{"formula": "AlGa4Mn3Y4", "sg": "R3m, no. 160", "xc": "r2SCAN", "mean atomic volume [Å^3/atom]": 20}
{"formula": "CuIr7Th4", "sg": "R-3m, no. 166", "xc": "r2SCAN", "mean atomic volume [Å^3/atom]": 19}
{"formula": "As2Cu4P2Ti", "sg": "P3m1, no. 156", "xc": "r²SCAN+rVV10", "mean atomic volume [Å^3/atom]": 16}
{"formula": "Hf3N3Y", "sg": "P2/m, no. 10", "xc": "r2SCAN", "mean atomic volume [Å^3/atom]": 14}
{"formula": "Fe3Rh5Si2", "sg": "R-3m, no. 166", "xc": "r2SCAN", "mean atomic volume [Å^3/atom]": 13}
{"formula": "BaMn2Cr2F12", "sg": "R3m", "xc": "r2SCAN", "mean atomic volume [Å^3/atom]": 15}
{"formula": "Fe4O9Pb3", "sg": "R-3, no. 148", "xc": "r²SCAN+U", "mean atomic volume [Å^3/atom]": 17}
{"formula": "CsHgO3Te", "sg": "R-3m, no. 166", "xc": "r2SCAN", "mean atomic volume [Å^3/atom]": 25}
{"formula": "C3Nb3Y", "sg": "C2/m, no. 12", "xc": "r2SCAN", "mean atomic volume [Å^3/atom]": 14}
{"formula": "Cs2GaH4MnO8", "sg": "I-4, no. 82", "xc": "r²SCAN+rVV10", "mean atomic volume [Å^3/atom]": 16}
{"formula": "Cu3Pd9Rb8S16", "sg": "Cm, no. 8", "xc": "r²SCAN+rVV10", "mean atomic volume [Å^3/atom]": 24}
{"formula": "Mn2SiTe4", "sg": "I-4, no. 82", "xc": "r²SCAN+rVV10", "mean atomic volume [Å^3/atom]": 31}
{"formula": "SnSi6", "sg": "Cmmm", "xc": "r2SCAN", "mean atomic volume [Å^3/atom]": 21}
{"formula": "Cu4Se4V", "sg": "P-43m, no. 215", "xc": "r2SCAN", "mean atomic volume [Å^3/atom]": 19}
{"formula": "Cu3MnGa2Se6", "sg": "Fdd2", "xc": "r2SCAN", "mean atomic volume [Å^3/atom]": 22}
{"formula": "FeO4Os", "sg": "P2/c, no. 13", "xc": "r2SCAN", "mean atomic volume [Å^3/atom]": 10}
{"formula": "Al3Ca2Mn", "sg": "P63/mmc, no. 194", "xc": "r2SCAN", "mean atomic volume [Å^3/atom]": 21}
{"formula": "B2CrHLiO6", "sg": "C2, no. 5", "xc": "r²SCAN+U", "mean atomic volume [Å^3/atom]": 8}
{"formula": "Mg3W7N12", "sg": "P-31m", "xc": "r2SCAN", "mean atomic volume [Å^3/atom]": 10}
{"formula": "Br6GaHo", "sg": "P-1, no. 2", "xc": "r²SCAN+rVV10", "mean atomic volume [Å^3/atom]": 32}
{"formula": "K2Pt3TiI6Cl6", "sg": "C2/m", "xc": "r2SCAN", "mean atomic volume [Å^3/atom]": 32}
{"formula": "CuPdRb4S4", "sg": "C2/m, no. 12", "xc": "r²SCAN+rVV10", "mean atomic volume [Å^3/atom]": 26}
{"formula": "CoCr2Ga", "sg": "P2/m, no. 10", "xc": "r2SCAN", "mean atomic volume [Å^3/atom]": 13}
{"formula": "Sr2ZnSiS5", "sg": "P21/c", "xc": "r2SCAN", "mean atomic volume [Å^3/atom]": 24}
{"formula": "AgMoO5Sc", "sg": "C2/c, no. 15", "xc": "r2SCAN", "mean atomic volume [Å^3/atom]": 14}
{"formula": "B6BeFe5Mo6", "sg": "P21/m, no. 11", "xc": "r2SCAN", "mean atomic volume [Å^3/atom]": 10}
{"formula": "CFe2MnV3", "sg": "Fd-3m, no. 227", "xc": "PBEsol", "mean atomic volume [Å^3/atom]": 11}
{"formula": "Fe3MnV4", "sg": "P4/mmm, no. 123", "xc": "r2SCAN", "mean atomic volume [Å^3/atom]": 12}
{"formula": "YAl3S6", "sg": "P2", "xc": "r²SCAN+rVV10", "mean atomic volume [Å^3/atom]": 22}
{"formula": "C28H2O10N28S4", "sg": "P-1", "xc": "HSE06+D3", "mean atomic volume [Å^3/atom]": 13}
{"formula": "BeHg3S4", "sg": "P63mc, no. 186", "xc": "r²SCAN+rVV10", "mean atomic volume [Å^3/atom]": 22}
{"formula": "AlNiSb", "sg": "P-3m1, no. 164", "xc": "r²SCAN+rVV10", "mean atomic volume [Å^3/atom]": 18}